compound  symmetry  theory  bulk modulus [GPa]
Y₆Ir₅  #12  r2SCAN+rVV10  93